Simulation summary

With HSE, we obtain for a Rh atom occupying a Ga lattice site (RhGa) in ZnGaInO4 (space group P2/m, monoclinic) (Ga and Zn ordered in rows, charge +1, spin 1/2, about Cs symmetry, nucleus: Rh with 5 O at 1.86 to 2.05 Å, part of the defect and with the most spin) a spin-up minus spin-down electron count in the atom's Voronoi cell of 0.652 electrons, a net s-electron spin within the atom's projector augmented-wave sphere of 0.001 electrons, a PAW-sphere p spin population of the atom of 0.014 electrons, a d-orbital spin population in the atom's PAW sphere of 0.622 electrons and a f-electron spin density integrated over the atomic PAW sphere of 0.001 electrons. With scalar-relativistic CCSD(T), we obtain for the manganese–lutetium neutral-atom pair in isolation (ΔE = E_pair − ΣE_atom, lowest electronic state identified) (remark: not checked against measurements) a pair interaction energy at an interatomic distance of 0.3 Å of 9793.9 eV, a pair interaction energy at an interatomic distance of 0.35 Å of 6504.4 eV, a pair interaction energy at an interatomic distance of 0.4 Å of 4399.4 eV, a pair interaction energy at an interatomic distance of 0.8 Å of 357.5 eV, a pair interaction energy at an interatomic distance of 0.9 Å of 203.8 eV and a pair interaction energy at an interatomic distance of 1 Å of 119.8 eV. With HSE06 on r2SCAN+rVV10 geometries, we obtain for the 8-formula-unit cell of α-PbO2-phase TiO2 containing 1 Sr and 2 Ta in place of Ti atoms (most stable of the configurations tested, unstressed, C2 space group) (remark: not checked against measurements; the α-PbO2-type cell is partly reconstructed; the α-PbO2-type cell's phonons weren't tested) a theoretical bandgap of 4.17 eV. With RPBE, we obtain for H at the Cu(111)/TaN(0001) coincidence interface with N-terminated WC-type TaN (solute coverage 1 atom per 0.66 nm², 4:3 coincidence cell, 30° rotation, TaN strained -0.6% and -0.6%) (remark: the same calculation in r2SCAN missed its lab check; an idealized interface, with no sites tried inside the TaN; the fracture surfaces are metastable) a change in Griffith work of interfacial separation per solute atom (Rice-Wang, negative if embrittling), solute on the copper fracture surface of -0.67 eV. With r2SCAN+rVV10 with HSE06 band edges, we obtain for Zn at an interstitial site (Zn(i)) in t-Te (remark: an unsure finite-size correction; a lower state may be missing; spin-orbit coupling matters here, and is left out; this method missed its lab check) a (0/2+) CTL above the VBM of 0.41 eV and a (0/2+) CTL below the CBM of 0.20 eV. With r2SCAN (VASP), we obtain for substitutional Ge solute on the Sc site at a coherent (111) twin boundary in ScAl3 (space group Pm-3m, cubic) (mirror-related twin domains) a Bader charge of Ge at the site nearest the fault plane of -0.9 e, a minimum Ge–Al separation for the site nearest the fault plane of 2.832 Å, an off-center displacement of Ge at the site closest to the fault plane of 0.00 Å, a Bader charge of Ge far from the fault of -1.0 e, a d_min(Ge–Al) far from the fault of 2.725 Å and a Ge off-site displacement (far from the fault plane) of 0.21 Å. With DLPNO-CCSD(T)/CBS//B3LYP-D4 plus ωB97M-V/SMD solvation, we obtain for the aqueous reaction CH3C(O)OOH + GeH(OH)3 → CH3COOH + Ge(OH)4 (undissociated molecules at 1 mol/L in pure water, no explicit solvent) (remark: checked against only a few measurements) a reaction free energy at 25 °C of -385.0 kJ mol⁻¹. With B2GP-PLYP-D3(BJ)//ωB97X-D3(BJ), we obtain for vapor-phase P(SiH3) splitting into one phosphorus atom and SiH3 (remark: not checked against measurements) a BDE(0 K) of 2.59 eV. With rev-vdW-DF2//r2SCAN+rVV10, we obtain for tricarbonyl(trimethylenemethane)ruthenium adsorbed on a full inhibitor layer of bis(dimethylamino)dimethylsilane (bound by SiMe2(NMe2)2 + H* → SiC4H12N* + C2H7N; 1.4 per nm²) on Cu2O(100) with 5.6 bridging OH/nm² (model of native copper oxide) (simulation cell cross-section 1.43 nm²) (remark: not checked against measurements) a molecular adsorption energy (negative if bound) of -0.50 eV. Calculations on gaseous TaPhF3 (name: trifluoro(phenyl)tantalum) with ωB97M-V//ωB97X-D3(BJ) (remark: not checked against measurements) yield an IE_ad of 6.60 eV. With transition-state theory on ωB97M-V//PBE0-D3(BJ), we obtain for the gas-phase reaction Ti(NEt2)4 → TiH(NEt2)3 + EtN=CHMe (remark: not checked against measurements) a log10 k∞ (s⁻¹) at 200 °C of -8.0, a log10 k∞ (s⁻¹) at 300 °C of -4.4 and a log10 k∞ (s⁻¹) at 400 °C of -1.8. Calculations on the reaction N-H* + Hf(MeCp)2Me(OMe) → N-Hf(MeCp)2(OMe)* + CH4 (Hf(MeCp)2Me(OMe) = methoxo(methyl)bis(methylcyclopentadienyl)hafnium) on amorphous Si3N4 surface with 4.3 NH2 nm⁻² and 4.3 NH nm⁻² (simulation cell cross-section 1.16 nm²) with ωB97M-V//r2SCAN+rVV10 (remark: not checked against measurements; its edge-sharing tetrahedra may be unusually reactive; one patch of a glass that a learned potential made; the slab has a lower form) yield a reaction energy before product desorption, relative to the separated reactants of -2.29 eV, a ΔE_r for non-interacting reactants going to non-interacting products of -2.10 eV and a desorption energy E_des of the gas-phase product of 0.19 eV.